First-principles data

## m-hafnium oxide, carbon on the oxygen site, O site in a shell of 3 Hf, mean radius 2.08 Å, charge states +2 and +1 with net moments of 0 μB and 1 μB respectively, the +2 state being metastable
DD-r²SCAN results
remark: one charge is never the lowest (negative U); the spin is unsure; a lower electronic state was found; the host also self-traps holes; such values missed their lab check
vertical emission energy for radiative capture of a hole by the defect in charge state +1: 1.79 eV
vertical excitation energy from the VBM to the defect level, initial charge state +2: 4.36 eV